First-principles data

With LAK on r2SCAN geometries, we obtain for an H atom (neighbours Ga at 1.69 Å (which has 4 O), Ga at 1.87 Å (3 O); nearest O at 2.54 and 2.59 Å) at an O vacancy holding two H (charge 0; as two H on metals; the missing O was bonded to 2 Ga and 1 Zn; nearest metals Ga at 1.7 Å, Ga at 1.9 Å, Zn at 2.0 Å, Ga at 3.0 Å and Ga at 3.2 Å) in amorphous Ga-Zn-O with Ga:Zn = 5:1 (remark: such values missed their lab check, which had only other elements; a learned potential made the glass) a quadrupole coupling C_Q of ²H of 0.060 MHz and a field-gradient asymmetry η of 0.18. With PBEsol on HSE06 geometries, we obtain for Tc on Al's site in α-Al2O3 [R-3c] (charge +3, spin 1/2, about C1 symmetry, nucleus: Al with 6 O at 1.84 to 1.95 Å, 3.35 Å from the atom with the most spin) (remark: the isotropic part lacks core polarization) an isotropic ²⁷Al hyperfine coupling a of 11.0 MHz and an axial ²⁷Al hyperfine coupling b (A∥ = a + 2b) of 1.67 MHz. With r2SCAN+rVV10, we obtain for Pt on Ga's site in zinc-blende GaSb [F-43m] a Bader charge of the Pt atom (defect charge 0) of -0.80 e, a Bader charge of the Pt atom (defect charge -1) of -0.87 e and a Bader charge of the Pt atom (defect charge -2) of -0.91 e. Calculations on the reaction RhCl(CO)2* → RhCl(CO)* + CO* on Si-terminated MnP-type RhSi(011) (axes b < a < c) precovered with 7.6 I per nm² (surface cell area 1.58 nm²) with optB88-vdW//rev-vdW-DF2 (remark: the same calculation in rev-vdW-DF2 missed its lab check on clean surfaces' barriers; the layer rearranges into a higher form than its reference, and a lower one may exist; it binds differently on the clean surface) yield an energy of the transition state less that on the clean surface, both relative to the gas of 2.98 eV. With rev-vdW-DF2//r2SCAN+rVV10, we obtain for the reaction W(CO)6 → W(CO)5* + CO* (dissociative adsorption) on clean Ir(111) (1.02 nm² surface cell) (remark: r2SCAN+rVV10 missed its lab check on barriers; a barrierless path may exist; a higher saddle may lie on the way; other bonds change too) an activation barrier (from the start of the path) of 0.07 eV, a transition-state energy (relative to the separated reactants) of -2.49 eV and a reverse barrier of 0.07 eV. Calculations on the aqueous cleavage of the Ge-O bond of Ge(OH)3-OSiH3 (a cluster model of SiGe's oxide) by F⁻ (6 further explicit waters, etchant at 1 mol/L, associative path) with ωB97M-V/SMD//B3LYP-D4 (remark: this method missed its lab check) yield an electronic energy of the reactant complex relative to the separated reactants of -68.1 kJ/mol, an electronic energy of the first transition state relative to the separated reactants (Ge-F forms) of -45.3 kJ/mol, an electronic energy of the intermediate relative to the separated reactants (adduct) of -79.3 kJ/mol, an electronic energy of the second transition state relative to the separated reactants (Ge-O breaks) of -24.4 kJ/mol and an electronic energy of the product complex relative to the separated reactants of -58.2 kJ/mol. Calculations on the Zr-vacancy pair (ZrIn–VIn) in bixbyite indium sesquioxide [Ia$\bar{3}$, No. 206] (charge -1, spin 1/2, on the In site with 6 O at a mean 2.18 Å and the In site with 6 O at a mean 2.19 Å, about C1 symmetry, nucleus: O with 3 In at 2.16 to 2.30 Å, with the most spin) with r2SCAN on HSE06 geometries (remark: this charge is never the stable one) yield a quadrupole coupling eQVzz/h of ¹⁷O of -12.3 MHz and a net spin on the atom (in its Voronoi cell) of 0.788 electrons. With transition-state theory on HSE06-D3(BJ)//r2SCAN+rVV10, we obtain for the etch step (*O)3SiF + Cl2(g) → (*O)2SiClF + *OCl (Cl2 breaking the Si-O back bond) on amorphous SiO$_2$ (4.1 F nm⁻²) (Si site with initial d(Si–F) = 1.56 Å and d(Si–O) = 1.61, 1.62, 1.63 Å, 1.45 nm² supercell) (remark: r2SCAN+rVV10 missed its lab check on barriers; a lower path may exist; a spin crossing wasn't calculated; one patch of a glass that a learned potential made; one site of one small amorphous model; the surface is metastable, as it has a lower form) a log10 of the rate of crossing the barrier in s⁻¹ (from the gas at 1 Torr, per free site, 25 °C) of -54.8, a log10 of the rate of crossing the barrier in s⁻¹ (from the gas at 1 Torr, per free site, 250 °C) of -30.3, a log10 of the rate of crossing the barrier in s⁻¹ (from the gas at 1 Torr, per free site, 600 °C) of -17.1, a log10 of the rate constant of crossing the barrier in s⁻¹ (from the adsorbed state, 25 °C) of -50.9, a log10 of the rate constant of crossing the barrier in s⁻¹ (from the adsorbed state, 250 °C) of -23.9 and a log10 of the rate constant of crossing the barrier in s⁻¹ (from the adsorbed state, 600 °C) of -9.6. Calculations on substitutional F at the O site in a-InGaZnO with In:Ga:Zn = 2:3:1 (mean over sites, Fermi level at the conduction band minimum, against ½F$_2$ and ½O$_2$) with DD-PBE0 (remark: a learned potential made the glass; not checked against measurements) yield a formation energy (charge +1) of -0.31 eV. Calculations on Mg replacing Si at a full screw dislocation in elemental silicon (Si) [Fd$\bar{3}$m, No. 227] (Burgers vector 1/2⟨110⟩, line along ⟨110⟩, core structure: glide set, reconstructed with a double period, one defect per 15.4 Å of line) with DFT (r2SCAN) (remark: this method missed its lab check) yield a binding energy to the dislocation (positive if they attract, Fermi level 0.21 eV above the valence band) of 1.41 eV and a binding energy to the dislocation (positive if they attract, Fermi level 0.57 eV above the valence band) of 1.19 eV. Calculations on a free-standing (110) film of 6 cation layers cut from rutile (P42/mnm) SnO2 (2×1 cell, bare, doped with 2 N for O and 1 O vacancy per 43 Å² cell, dopants in the middle layers) with one-shot HSE06 on r2SCAN+rVV10 orbitals and geometries (remark: not checked against measurements; the k-mesh can miss a band edge) yield an ionisation energy (face with the higher vacuum level) of 8.30 eV, an ionisation energy (face with the lower vacuum level) of 8.27 eV, an electron affinity (face with the higher vacuum level) of 6.41 eV, an electron affinity (face with the lower vacuum level) of 6.38 eV and a computed band gap (counting any surface states) of 1.9 eV. Calculations on an unsupported 0.7-nm-thick nanosheet with (0001) faces, made of titanium (Ti) [P6$_3$/mmc, No. 194] (at 300 K, for charge transport in the [1$\bar{1}$00] direction in a slab of 3 atomic planes) with RPBE on rescaled r2SCAN geometries (remark: not checked against measurements; functionals differ widely on its moments) yield a ballistic conductance per width of 9.28 G₀/nm, a ballistic conductance per cross-sectional area of 1.02 ×10¹⁵ S/m², a ratio to the bulk's ballistic conductance per area of 1.70, a ratio to the bulk's conductivity (at the same constant relaxation time) of 1.43 and a share of the ballistic conductance in the majority spin channel of 53 %. Calculations on a Si atom (in Cl5Si2; bonded to 3 Cl and Si) of reacted Si2Cl6 (split into Cl5Si2 (on Ge) and Cl (on Ge)) on bare (100)-oriented germanium surface with asymmetric dimers in a primitive (2×2) pattern (coverage = 0.78/nm2) with r2SCAN ΔSCF on r2SCAN+rVV10 geometries (remark: its lab check passed, but had no case like this; other products may be lower) yield a core-level Si 2p3/2 binding energy (from the vacuum level of the adsorbate-free surface, calibrated to one measured line) of 107.58 eV. Calculations on an isolated slab with 8 metal-atom layers built from bulk ferroelectric Pca21 Hf$_{0.5}$Zr$_{0.5}$O$_2$ in the (011) orientation (P ∥ c, alternating Hf/Zr planes, 1 H$_2$O(ads) per face and 1 H⁺ moved (P+ face → P− face) per 37 Å²) with r2SCAN on r2SCAN+rVV10 geometries (remark: not checked against measurements; the bare film is only metastable) yield an energy change from the bare film (per cell, taking up H2O, negative if favorable) of -4.419 eV. Calculations on AlN (P63mc) with S on 1.39% of the N sites (6.7×10²⁰ cm⁻³) (periodic array of neutral dopants, at the undoped r2SCAN lattice, site symmetry m, no spin-orbit coupling) with LAK on r2SCAN geometries (remark: not checked against measurements) yield a magnetic moment per dopant of 1 μB, a magnetic moment on S of 0.00 μB and a magnetic moment on S's neighbors of 0.12 μB. With r2SCAN ΔSCF on r2SCAN+rVV10 geometries, we obtain for a C atom (bonded to 3 C, and to Pd of the surface) of intact adsorbed Ru(EtCp)2 on clean Pd(111) (coverage = 0.95/nm2) (remark: its lab check passed, but had no case like this; partly dissociated, with a bond stretched by over 18%) a core-level C 1s binding energy (from the Fermi level, calibrated to one measured line) of 284.01 eV. Calculations on an O self-interstitial (O$_\text{i}$) in baddeleyite (zirconium oxide) (spin state with total moment 0 μB for defect charge +2 and 1 μB for defect charge +1) with hybrid DFT (HSE06) (remark: a lower electronic state was found; one charge is never the lowest (negative U); the host also self-traps holes; such energies were too low in their lab check) yield a vertical photoionization energy (hole release from charge +2) of 4.91 eV. Calculations on a single Ru adatom at a square-microfacet (A-type) step on Ru(0001) with W occupying every third site along its edge with r2SCAN+rVV10 (remark: this method missed its lab check on barriers; the slab's magnetism may be an artefact; the added element's arrangement is assumed) yield a hopping barrier on the upper terrace of 0.514 eV, a hopping barrier along the step's foot of 1.140 eV, a barrier for descending the step by a hop, from its upper edge of 0.940 eV, a Ehrlich-Schwoebel barrier by a hop (descent saddle less terrace saddle) of 0.225 eV, a barrier for descending the step by exchange, from its upper edge of 0.572 eV and a Ehrlich-Schwoebel barrier by exchange (descent saddle less terrace saddle) of -0.143 eV. With DFT (PBEsol), we obtain for randomly placed Rh atoms on Al sites in Al3Sc [Pm-3m] (12.0 per 100 lattice sites, or 16% of the Al sites) a typical distance from Rh to the nearest Rh of 2.97 Å, a typical distance from Rh to the nearest Sc of 2.80 Å, a typical distance from Rh to the nearest Al of 2.69 Å, a typical distance from Sc to the nearest Sc of 3.98 Å, a typical distance from Sc to the nearest Al of 2.81 Å and a typical distance from Al to the nearest Al of 2.75 Å. Calculations on the aqueous cleavage of the Si-O bond of Si((CH2)3NH2)(OH)2-OSiH3 (a cluster model of a low-k film or a silane's monolayer) by acid hydrolysis with H3O⁺ (1 M etchant, 3 more waters treated explicitly, associative channel) with ωB97M-V/SMD//B3LYP-D4 (remark: this method missed its lab check; the change with temperature is unreliable) yield a Gibbs energy barrier at 80 °C (largest rise from the reactants or any minimum reached first) of 90.7 kJ/mol, a log10 of the Eyring rate per bond in s⁻¹ (80 °C, 1 mol/L of etchant) of -0.6, a Gibbs energy barrier at 160 °C (largest rise from the reactants or any minimum reached first) of 93.1 kJ/mol and a log10 of the Eyring rate per bond in s⁻¹ (160 °C, 1 mol/L of etchant) of 1.7. With DFT-LDA, we obtain for polar orthorhombic (Pca21) ZrO2 with Er on 6.25% of the cation sites and compensating vacancies on 1.56% of the O sites ((111) film at -2% biaxial strain, one quasi-random Zr30Er2O63 cell, uniform polarization reversal with the polar and spacer layers swapping roles) (remark: the same calculation in r2SCAN+rVV10 missed its lab check; real films switch at far lower fields) an intrinsic coercive field from the path's steepest slope (forward) of 10.9 MV/cm and an intrinsic coercive field from the path's steepest slope (backward) of 8.5 MV/cm. With DFT (r2SCAN), we obtain for a substitutional O impurity at the P site (OP) in indium(III) phosphide (InP) (charge +1, Td symmetry, local vibrational mode: the only one, 3-fold degenerate, in a phonon gap) a share of the mode's kinetic energy (on the defect's O) of 0.65. With ωB97M-V/SMD//B3LYP-D4, we obtain for the aqueous oxidation of the Si-Si bond of SiH2(NH2)-SiH3 (a cluster model of silicon-rich nitride) by peracetic acid (3 additional explicit water molecules, 1 M etchant, stepwise oxidation) (remark: this method missed its lab check; no saddle was found, so a constrained structure stands in for it) a Gibbs energy of the first transition state relative to the separated reactants (Si-O forms, 25 °C) of 21.0 kJ/mol. Calculations on an O atom (in C5HF6O2, which has no bond to the surface; bonded to C; accepting an H bond from N; one of 2 alike) of reacted hexafluoroacetylacetone (enol) (split into C5HF6O2 (with no bond to the surface) and H (on N)) on GaN(0001) with three NH$_2$ and one NH$_3$ per four outermost Ga atoms, one on each (coverage = 0.95/nm2) with PBEsol ΔSCF on r2SCAN+rVV10 geometries (remark: not checked against measurements; the slab has an unscreened polarization field; other products may be lower) yield a core-level O 1s binding-energy shift (relative to O bonded to C in gaseous Hhfac) of -3.65 eV.